Simulation summary

[r2SCAN] LiPN2 in I-42d: max. thickness-shear k² = 3.1 %, maximum effective transverse piezoelectric stress constant of a clamped thin film = 0.97 C m⁻², largest piezoelectric energy harvesting (PEH) figure of merit = 10.3 GPa
[r2SCAN+U and HSE06] Ni2ZnAsO6 in P1: max. thickness-shear k² = 20.4 %, maximum effective transverse piezoelectric stress constant of a clamped thin film = 2.04 C m⁻², largest piezoelectric energy harvesting (PEH) figure of merit = 31.5 GPa
[r2SCAN+rVV10 and r2SCAN] BaSb in P-6m2: max. thickness-shear k² = 0.7 %, maximum effective transverse piezoelectric stress constant of a clamped thin film = 0.13 C m⁻², largest piezoelectric energy harvesting (PEH) figure of merit = 0.2 GPa
[r2SCAN+rVV10 and r2SCAN] ZnBeTe2 in Pmn21: max. thickness-shear k² = 0.6 %, maximum effective transverse piezoelectric stress constant of a clamped thin film = 0.13 C m⁻², largest piezoelectric energy harvesting (PEH) figure of merit = 0.2 GPa
[r2SCAN] GaZnCuSe3 in Cm: max. thickness-shear k² = 0.1 %, maximum effective transverse piezoelectric stress constant of a clamped thin film = 0.08 C m⁻², largest piezoelectric energy harvesting (PEH) figure of merit = 0.1 GPa
[r2SCAN] Cu2Ba2O5 in Pna21: max. thickness-shear k² = 0.3 %, maximum effective transverse piezoelectric stress constant of a clamped thin film = 0.14 C m⁻², largest piezoelectric energy harvesting (PEH) figure of merit = 0.21 GPa
[r2SCAN] indium metaphosphate (InP3O9) in Cc: max. thickness-shear k² = 2.7 %, maximum effective transverse piezoelectric stress constant of a clamped thin film = 0.28 C m⁻², largest piezoelectric energy harvesting (PEH) figure of merit = 1.5 GPa
[r2SCAN and HSE06] Cu2MgP2O8 in P1: max. thickness-shear k² = 3.6 %, maximum effective transverse piezoelectric stress constant of a clamped thin film = 0.60 C m⁻², largest piezoelectric energy harvesting (PEH) figure of merit = 4.6 GPa
[r2SCAN] CuAlSeS in I212121: max. thickness-shear k² = 0.2 %, maximum effective transverse piezoelectric stress constant of a clamped thin film = 0.09 C m⁻², largest piezoelectric energy harvesting (PEH) figure of merit = 0.1 GPa
[r2SCAN+rVV10 and r2SCAN] In3AsSe3 in Cm: max. thickness-shear k² = 1.5 %, maximum effective transverse piezoelectric stress constant of a clamped thin film = 0.17 C m⁻², largest piezoelectric energy harvesting (PEH) figure of merit = 0.3 GPa
[r2SCAN+rVV10 and r2SCAN] 3R-tungsten(IV) selenide: max. thickness-shear k² = 1.2 %, maximum effective transverse piezoelectric stress constant of a clamped thin film = 0.42 C m⁻², largest piezoelectric energy harvesting (PEH) figure of merit = 1.4 GPa
[r2SCAN] Ge7Si25 in P1: max. thickness-shear k² = 0.0 %, maximum effective transverse piezoelectric stress constant of a clamped thin film = 0.00 C m⁻², largest piezoelectric energy harvesting (PEH) figure of merit = 0 GPa
[r2SCAN+U and HSE06] NiCO4 in P21: max. thickness-shear k² = 0.3 %, maximum effective transverse piezoelectric stress constant of a clamped thin film = 0.21 C m⁻², largest piezoelectric energy harvesting (PEH) figure of merit = 0.6 GPa
[r2SCAN] sodium metagermanate (Na2GeO3) in Cmc21: max. thickness-shear k² = 12.6 %, maximum effective transverse piezoelectric stress constant of a clamped thin film = 0.64 C m⁻², largest piezoelectric energy harvesting (PEH) figure of merit = 5.4 GPa
[r2SCAN] Zn3CaF8 in Cm: max. thickness-shear k² = 3.4 %, maximum effective transverse piezoelectric stress constant of a clamped thin film = 0.38 C m⁻², largest piezoelectric energy harvesting (PEH) figure of merit = 2.1 GPa
[r2SCAN+rVV10 and r2SCAN] InAl3Te4 in P63mc: max. thickness-shear k² = 0.2 %, maximum effective transverse piezoelectric stress constant of a clamped thin film = 0.01 C m⁻², largest piezoelectric energy harvesting (PEH) figure of merit = 0 GPa